Computed values

We ran r2SCAN on C on O's site with added H near the interface of amorphous Al2O3 on bixbyite In2O3(001) (6.2 Å into the bixbyite In2O3 from interface 1) (remark: one site in one model; the passivant doesn't stay bonded at the defect; its depth differs with its charge; this method missed its lab check) and found that its O-H bond length (charge state +7) is 0.978 Å, its harmonic O-H stretch wavenumber (charge state +7) is 3494 cm-1, its anharmonic O-H stretch wavenumber (charge state +7) is 3259 cm-1, its harmonic O-D stretch wavenumber (charge state +7) is 2543 cm-1 and its anharmonic O-D stretch wavenumber (charge state +7) is 2419 cm-1.